With r2SCAN+SOC, we obtain for NH4NbO(C2O4)2·4H2O (P21/m) a VB spin splitting of 0.00 meV, a k-linear spin-splitting coefficient of the valence band of 0.00 eV Å, a conduction band spin-splitting energy of 0.00 meV and a conduction-band spin-splitting coefficient α of 0.00 eV Å.
With r2SCAN+SOC, we obtain for KLi2SbS4 (I-42m) a VB spin splitting of 17 meV, a k-linear spin-splitting coefficient of the valence band of 0.19 eV Å and a conduction band spin-splitting energy of 0.00 meV.
Calculations on RbNaMgP2O7 (Pna21) with r2SCAN+SOC yield a VB spin splitting of 0.00 meV and a conduction band spin-splitting energy of 0.00 meV.
Calculations on Rb3HgZn2F9 (P-3m1) with r2SCAN+SOC yield a VB spin splitting of 0.00 meV, a k-linear spin-splitting coefficient of the valence band of 0.00 eV Å, a conduction band spin-splitting energy of 0.00 meV and a conduction-band spin-splitting coefficient α of 0.00 eV Å.
Calculations on YScGe2O7 (C2) with r2SCAN+SOC yield a VB spin splitting of 0.00 meV and a conduction band spin-splitting energy of 0.00 meV.
With r2SCAN+SOC, we obtain for gallium arsenate (GaAsO4) (I-4) a VB spin splitting of 0.00 meV and a conduction band spin-splitting energy of 0.00 meV.
With r2SCAN+SOC, we obtain for C8H7CuIN3 (P-1) a VB spin splitting of 0.00 meV, a k-linear spin-splitting coefficient of the valence band of 0.00 eV Å, a conduction band spin-splitting energy of 0.00 meV and a conduction-band spin-splitting coefficient α of 0.00 eV Å.
Calculations on RbZn4SbO7 (P63mc) with r2SCAN+SOC yield a VB spin splitting of 5 meV and a conduction band spin-splitting energy of 0.00 meV.